First-principles data

Compound & Space group & System & Method & Calculated Eg [eV] \\
\hline
BaSrZn4In2Ga2 & Amm2 & on the lattice of BaSrMg4In2Ga2 & HISS & 0.00 \\
rhodium silver antimonide Rh₃Ag₂Sb & P3̄m1, trigonal & +2.4% (0001) biaxial strain & optB86b-vdW & 0.00 \\